Computed values

Formula, Case, Functional, Remark, Quadrupole coupling C_Q of ⁶⁷Zn [MHz], Field-gradient asymmetry η
low-density a-InGaZnO4 model with ρ = 5.53 g·cm⁻³, "Zn atom (bonded to 4 O at 1.94 to 2.02 Å) (the higher in coupling of 2 such), pristine, quenched model 7", r2SCAN meta-GGA, such values missed their lab check; a learned potential made the glass, 22.7, 0.33